DFT results

Crystal & System & Functional & Remark & Homogeneous-switching coercive field from the path's steepest slope, forward [MV/cm] & Backward-switching intrinsic E$_{c}$, from the steepest gradient of the energy–polarization path [MV/cm] \\
\hline
Hf$_{0.5}$Zr$_{0.5}$O$_{2}$ (polar orthorhombic, No. 29) doped with Al and Ta on 6.25% and 6.25% of the cation sites respectively & biaxially strained (-2%) (001) film, single Hf$_{14}$Zr$_{14}$Al$_{2}$Ta$_{2}$O$_{64}$ SQS, coherent polarization reversal, O-crossing path through Pbcm (cation planes traversed) & GGA-PBEsol & the same calculation in r2SCAN+rVV10 missed its lab check; real films switch at far lower fields & 14.8 & 13.4 \\
polar orthorhombic (Pca21) ZrO2 with uncompensated vacancies on 3.12% of the O sites & (111) film at -2% biaxial strain, Zr32O62 cell, uniform polarization reversal with the polar and spacer layers swapping roles & GGA-PBEsol & the same calculation in r2SCAN+rVV10 missed its lab check; real films switch at far lower fields & 9.6 & 6.6 \\
HfO$_{2}$ (polar orthorhombic, No. 29) doped with Y and Ta on 6.25% and 6.25% of the cation sites respectively & (001) epitaxial film, biaxial strain of +2%, alloy modelled by one Hf$_{28}$Y$_{2}$Ta$_{2}$O$_{64}$ SQS, spatially uniform switching where the spacer layers turn polar and the polar layers turn into spacers & GGA-PBEsol & the same calculation in r2SCAN+rVV10 missed its lab check; real films switch at far lower fields & 23.2 & 26.7 \\
polar orthorhombic (Pca2_1) ZrO$_{2}$, La on 6.25% of cation sites, Sc on 6.25% of cation sites, compensating O vacancies on 3.12% of O sites & 0 GPa, one Zr$_{28}$La$_{2}$Sc$_{2}$O$_{62}$ quasirandom supercell, spatially uniform +P to −P switching, cross-plane oxygen motion through Pbcm & GGA-PBEsol & the same calculation in r2SCAN+rVV10 missed its lab check; a more distorted form of the stress-free polar phase is lower; real films switch at far lower fields & 15.7 & 19.8 \\
polar orthorhombic (Pca21) Hf0.5Zr0.5O2 with Y on 6.25% of the cation sites and W on 3.12% of the cation sites & stress-free, one quasi-random Zr15Hf14Y2WO64 cell, uniform polarization reversal with the polar and spacer layers swapping roles & GGA-PBEsol & the same calculation in r2SCAN+rVV10 missed its lab check; real films switch at far lower fields & 11.2 & 11.1 \\
HfO$_{2}$ (polar orthorhombic, No. 29) doped with Sr and Ta on 6.25% and 12.5% of the cation sites respectively & cell relaxed to zero stress, single Hf$_{26}$Ta$_{4}$Sr$_{2}$O$_{64}$ SQS, all units switched together via the tetragonal structure & LDA & the same calculation in r2SCAN+rVV10 missed its lab check; real films switch at far lower fields & 11.6 & 16.0 \\
polar Pca2₁ phase of HfO$_{2}$ with 12.5 cat.% Y and compensating vacancies on 3.12% of O sites & biaxially strained (+2%) (111) film, single Hf$_{28}$Y$_{4}$O$_{62}$ SQS, coherent polarization reversal, O-crossing path through Pbcm (cation planes traversed) & r²SCAN & the same calculation in r2SCAN+rVV10 missed its lab check; real films switch at far lower fields & 22.6 & 30.2 \\
Hf$_{0.5}$Zr$_{0.5}$O$_{2}$ (polar orthorhombic, No. 29) doped with Sc and P on 3.12% and 3.12% of the cation sites respectively & 0 GPa, one Hf$_{15}$Zr$_{15}$ScPO$_{64}$ quasirandom supercell, spatially uniform +P to −P switching, cross-plane oxygen motion through Pbcm & r²SCAN+rVV10 & this method missed its lab check; real films switch at far lower fields & 35.2 & 35.6 \\
ZrO$_{2}$ in space group Pca2₁ (No. 29) & (011) film at +1% in-plane biaxial strain, single-domain switching, polar and nonpolar (spacer) layers trading places & r²SCAN & the same calculation in r2SCAN+rVV10 missed its lab check; real films switch at far lower fields & 10.0 & 9.7 \\
polar Pca2₁ phase of ZrO$_{2}$ with 6.25 cat.% Ba and compensating vacancies on 3.12% of O sites & biaxially strained (+2%) (111) film, single Zr$_{30}$Ba$_{2}$O$_{62}$ SQS, coherent polarization reversal, O-crossing path through Pbcm (cation planes traversed) & r²SCAN+rVV10 & this method missed its lab check; the polar phase is strongly distorted; real films switch at far lower fields & 14.0 & 13.9 \\
HfO$_{2}$:Sn (Pca2₁, Sn on 6.25% of cation sites) & (001) epitaxial film, biaxial strain of 0%, alloy modelled by one Hf$_{30}$Sn$_{2}$O$_{64}$ SQS, spatially uniform switching via a tetragonal structure & r²SCAN & the same calculation in r2SCAN+rVV10 missed its lab check; real films switch at far lower fields & 19.6 & 19.8 \\